{"compound": "KLi6SbO6", "space_group": "#166", "method": "r²SCAN with spin–orbit coupling", "energy separation of the spin-split valence bands [meV]": 0.00, "spin-splitting coefficient α_VB [eV Å]": 0.00, "SOC-induced conduction-band spin splitting [meV]": 0.00, "conduction-band spin-splitting coefficient α [eV Å]": 0.00}
{"compound": "ordered CsCuSe0.5S0.5", "space_group": "#38", "method": "r²SCAN with spin–orbit coupling", "energy separation of the spin-split valence bands [meV]": 0.00, "SOC-induced conduction-band spin splitting [meV]": 0.00}
{"compound": "(2,2'-bipyridine)tetrachloroplatinum(IV)", "space_group": "#2", "method": "r²SCAN with spin–orbit coupling", "energy separation of the spin-split valence bands [meV]": 0.00, "spin-splitting coefficient α_VB [eV Å]": 0.00, "SOC-induced conduction-band spin splitting [meV]": 0.00, "conduction-band spin-splitting coefficient α [eV Å]": 0.00}
{"compound": "Tl2AgScCl6", "space_group": "#87", "method": "r²SCAN with spin–orbit coupling", "energy separation of the spin-split valence bands [meV]": 0.00, "spin-splitting coefficient α_VB [eV Å]": 0.00, "SOC-induced conduction-band spin splitting [meV]": 0.00, "conduction-band spin-splitting coefficient α [eV Å]": 0.00}